First-principles data

Ni₃GaTe₂ (#194), 2D sheet, 1-layer-thick film by LDA (remark: doubtful: it includes the strain energy of another functional's geometry) -> formation enthalpy -0.23 eV per atom
Sr3SiO (Pnma) by HSE06 -> formation enthalpy -1.36 eV per atom